First-principles data

Within r2SCAN meta-GGA, a neutral Ge vacancy in MgAl2GeN4 (I-42m) (Ge-rich) is found to have an E_f of 8.4 eV. Within r2SCAN meta-GGA, a neutral Y vacancy in YPtIn5 (P4/mmm) (Y-rich) is found to have an E_f of 1.8 eV. Within r2SCAN+rVV10, a neutral vacant bismuth site (Va_Bi) in Bi2 S2 Se1 (Pnma, no. 62) (Bi-rich limit) is found to have an E_f of 3.0 eV. Within r2SCAN meta-GGA, a neutral vacant oxygen site (Va_O) in Al1 Na2 O4 Rh1 (C2/m, no. 12) (O-rich limit) is found to have an E_f of 4.0 eV.